Crystal & Case & Functional & Remark & Result \\
\hline
P42/nmc tetragonal Hf$_{0.5}$Zr$_{0.5}$O$_2$ containing 6.25% titanium on the metal sites & on a (111) polar-phase template at +2% epitaxial strain, in its own energetically favored orientation, one Hf$_{15}$Zr$_{15}$Ti$_2$O$_{64}$ quasirandom configuration & r²SCAN+rVV10 & the tetragonal cell is distorted, and is tetragonal only on average & mean Born effective charge on Ti atoms 5.23 e; mean Born effective charge on Hf atoms 5.28 e; mean Born effective charge on Zr atoms 5.37 e; mean Born effective charge on O atoms -2.66 e \\
m-phase ZrO$_2$ (P21/c) with a titanium content of 25% of all cations & fully relaxed Zr$_{24}$Ti$_8$O$_{64}$ supercell, one special quasi-random structure & r²SCAN+rVV10 & - & mean Born effective charge on Ti atoms 5.17 e; mean Born effective charge on Zr atoms 5.40 e; mean Born effective charge on O atoms -2.67 e \\
m-phase Hf$_{0.5}$Zr$_{0.5}$O$_2$ (P21/c) with a titanium content of 18.8% of all cations & fully relaxed Hf$_{13}$Zr$_{13}$Ti$_6$O$_{64}$ supercell, one special quasi-random structure & r²SCAN+rVV10 & - & mean Born effective charge on Ti atoms 5.10 e; mean Born effective charge on Hf atoms 5.26 e; mean Born effective charge on Zr atoms 5.33 e; mean Born effective charge on O atoms -2.63 e \\
P42/nmc tetragonal Hf$_{0.5}$Zr$_{0.5}$O$_2$ containing 37.5% titanium on the metal sites & fully relaxed Ti$_{12}$Hf$_{10}$Zr$_{10}$O$_{64}$ supercell, one special quasi-random structure & r²SCAN+rVV10 & the tetragonal cell is distorted, and is tetragonal only on average & mean Born effective charge on Ti atoms 5.45 e; mean Born effective charge on Hf atoms 5.42 e; mean Born effective charge on Zr atoms 5.52 e; mean Born effective charge on O atoms -2.73 e \\
monoclinic (P21/c) ZrO2 with Ti on 6.25% of the cation sites & stress-free, one quasi-random Zr30Ti2O64 cell & r²SCAN+rVV10 & - & mean Born effective charge on Ti atoms 5.18 e; mean Born effective charge on Zr atoms 5.32 e; mean Born effective charge on O atoms -2.66 e \\
P42/nmc tetragonal ZrO$_2$ containing 12.5% titanium on the metal sites & on a (001) polar-phase template at -2% epitaxial strain, in its own energetically favored orientation, one Zr$_{28}$Ti$_4$O$_{64}$ quasirandom configuration & r²SCAN+rVV10 & - & mean Born effective charge on Ti atoms 5.37 e; mean Born effective charge on Zr atoms 5.49 e; mean Born effective charge on O atoms -2.74 e \\
polar orthorhombic (Pca21) ZrO2 with Ti on 6.25% of the cation sites & (001) film at -3% biaxial strain, one quasi-random Zr30Ti2O64 cell & r²SCAN+rVV10 & - & mean Born effective charge on Ti atoms 5.25 e; mean Born effective charge on Zr atoms 5.40 e; mean Born effective charge on O atoms -2.70 e \\
m-phase ZrO$_2$ (P21/c) with a titanium content of 12.5% of all cations & fully relaxed Zr$_{28}$Ti$_4$O$_{64}$ supercell, one special quasi-random structure & r²SCAN+rVV10 & - & mean Born effective charge on Ti atoms 5.20 e; mean Born effective charge on Zr atoms 5.35 e; mean Born effective charge on O atoms -2.66 e \\